formula	system	method	remark	result
α-quartz SiO2	Mg-S pair (MgSi–SO), charge state -2	r2SCAN meta-GGA	-	Bader effective charge of an individual Si atom at a distance of 3.4 Å from the defect center 3.20 e; Bader effective charge of an individual O atom at a distance of 3.6 Å from the defect center -1.63 e; average Bader charge of 2 Si atoms 3.7 Å from the defect center 3.21 e; average Bader charge of 2 O atoms 3.8 Å from the defect center -1.62 e; Bader effective charge of an individual O atom at a distance of 3.9 Å from the defect center -1.63 e; Bader effective charge of an individual O atom at a distance of 4.0 Å from the defect center -1.63 e
clean Si(100)-p(2×2) surface with asymmetric dimers	Si atom (in C3H9Si; bonded to 3 C, and to Si of the surface) of the adsorbed product of the step SiMe3(NMe2) → SiMe3* + NMe2*, at a coverage of 0.85/nm²	r2SCAN on r2SCAN+rVV10 geometries	the product may have lower forms	ground-state q_Bader(Si) 2.28 e; final-state partial charge on Si from Bader analysis, including the charge of the core hole 1.00 e; gain in QTAIM electron population of the adsorbate due to the core hole (exaggerates the charge transfer) 0.96